First-principles data

Cl-covered Ru(10-10) (6.5 Cl atoms per nm² on the terrace), etch step *RuOCl + *Cl → RuOCl2(g) (the Ru is an adatom, and takes Cl from the terrace), 0.92 nm² cell | rev-vdW-DF2//r2SCAN+rVV10 (remark: not checked against measurements; its electronic state is in doubt; r2SCAN+rVV10's magnetism here may be an artefact; the saddle may be that of another motion) | activation energy 0.37 eV | reverse barrier from the adsorbed products 0.03 eV
amorphous In-Ga-Zn-O (In:Ga:Zn = 10:1:1), In atom (bonded to 6 O at 2.04 to 2.53 Å), defect-free, quenched sample 5 | r²SCAN (remark: such values missed their lab check, which had only other elements; a learned potential made the glass) | ¹¹⁵In quadrupolar coupling constant C_Q -314 MHz | ηQ 0.66
gaseous ClF, name: chlorine monofluoride | binary-encounter-Bethe (BEB) theory on Hartree-Fock orbitals with an ωB97M-V threshold (remark: this method missed its lab check) | peak electron-impact TICS 4.04 Å²
bare (1-102)-oriented α-Al2O3 surface, etch step *OH + *OH → *O + H2O(g) (H2O forming from OH and a neighbouring OH; once the site has reacted with 2 HCl), 1.22 nm² cell | r2SCAN+rVV10 (remark: not checked against measurements; a better way to the gas may need less; the initial surface may have a lower form) | overall energy barrier (largest increase from any state to a subsequent one, including desorption) 4.06 eV
AlN, Sc_Al-Zr_Al, charge 0, spin 1/2, about C1 symmetry, nucleus: Zr with 4 N at 2.04 to 2.12 Å, part of the defect and with the most spin | HSE06 (remark: hardly checked against measurements for such a metal; much of the isotropic part may be the PAW potential's error; the isotropic part is numerically unsure by about 3 MHz; the orbital term is left out, and may be large; the isotropic part lacks core polarization) | smallest-magnitude principal value of the ⁹¹Zr hyperfine tensor -3.44 MHz | zirconium-91 principal hyperfine coupling (intermediate in magnitude) -17.7 MHz | A(⁹¹Zr) principal value (largest in magnitude) -89.8 MHz
monoclinic ZrO2 in P21/c, #14, Pb_Zr, with the pure elements as reservoirs | HSE06 (remark: a hybrid suits this metal reservoir poorly; not checked against measurements) | defect formation energy E^f for a mid-gap Fermi level 9.02 eV | lowest-formation-energy charge state at midgap 0.00 e | energy of formation for net charge 0 with the electron chemical potential at the VBM 9.02 eV | energy of formation for net charge -2 with the electron chemical potential at the VBM 15.10 eV
reaction H2O* + Cl* → HCl* + OH* on the Al/Ru-terminated RuAl(110) surface | harmonic transition-state theory on RPBE//rev-vdW-DF2 | base-10 logarithm of the per-site forward rate constant in s⁻¹ at 200 °C and unit coverages 2.4 | base-10 logarithm of the per-site forward rate constant in s⁻¹ at 300 °C and unit coverages 4.2 | base-10 logarithm of the per-site forward rate constant in s⁻¹ at 400 °C and unit coverages 5.5 | 300 °C reverse rate constant per site at unit coverages, log10(k/s⁻¹) 10.6
amorphous oxide of Ga and Zn in the atomic ratio 1:1, O atom (bonded to 2 Ga and 1 Zn; 3.45 Å from the defect) at interstitial H (charge -1; as a hydroxyl; nearest metals Zn at 2.4 Å, Zn at 2.5 Å, Ga at 2.6 Å, Ga at 2.7 Å and Zn at 2.7 Å) | LAK on r2SCAN geometries (remark: such values missed their lab check; a learned potential made the glass; metals trap two of the electrons; includes a lasting rearrangement of the glass) | ¹⁷O quadrupolar coupling constant C_Q 3.91 MHz
amorphous oxide of Ga and Zn in the atomic ratio 2:1, Ga atom (with a share of the trapped electrons; neighbours O at 1.88 and 2.14 Å; H at 1.61 Å; nearest metal Zn at 2.46 Å; 1.19 Å from the defect) at an O vacancy with one H 2.2 Å away (charge -1; as H on metal; the missing O was bonded to 2 Ga and 1 Zn; the metals nearest to the vacant site are Ga at 1.2 Å, Zn at 1.9 Å, Ga at 2.4 Å, Ga at 2.7 Å and Zn at 3.1 Å) | r²SCAN (remark: a learned potential made the glass; metals trap two of the electrons) | increase in s-electron count within the atomic sphere relative to the same atom without the defect 0.20
As dangling bond (backed by one As, one Ga and one In) with added NH2 near the interface of Al2O3 on As-terminated In0.5Ga0.5As(001), 1.3 Å into the In0.5Ga0.5As from interface 2, the lower As-terminated (001) face of In0.5Ga0.5As against Al2O3 | HISS (remark: one site in one model; one charge is only metastable; a lower structure may be missing; the passivant also bonds to other atoms; the defect moves or rebonds away from this site; its depth differs with its charge; the same calculation in HSE06 missed its lab check) | E(0/-1) − EV, with EV of In0.5Ga0.5As 0.87 eV
chlorinated HfO2(-111) (monoclinic) with 2.3 terminal Cl and 6.9 bridging Cl per square nanometre, recoil ejection of HfCl from the surface, kick along the outward normal to the group HfCl as a whole with ligands that it shared with its neighbours, which has 4 Hf-O, 2 Hf-Cl and 2 Cl-Hf bonds to the surface and whose Hf lies 2.16 Å below the highest atom, 1.31 nm² cell at 0 K | RPBE on r2SCAN geometries (remark: not checked against measurements) | frozen-geometry removal energy E_rem of neutral HfCl 16.14 eV
the reaction SiI3CH3* → CH3* + SiI3* on Si-terminated C49-TiSi2(021) (axes a < c < b) | harmonic transition-state theory on r2SCAN+rVV10//rev-vdW-DF2 (remark: the same calculation in rev-vdW-DF2 missed its lab check on barriers; the surface itself rearranges; an adsorbate has partly split; a lower path, on which other bonds change too, may exist; only an estimate, as no saddle converged) | 300 °C reverse rate constant per site at unit coverages, log10(k/s⁻¹) -3.6